DFT results

Cu$_{4}$Ti$_{3}$Si$_{4}$ [Immm] was studied in DFT-r2SCAN, where its E$_{form}$ equals -0.46 eV/atom. BeHfSi [P6$_{3}$/mmc] was studied in DFT-r2SCAN, where its ρλ figure of merit along the worst transport axis equals 41.5 ×10⁻¹⁶ Ω m².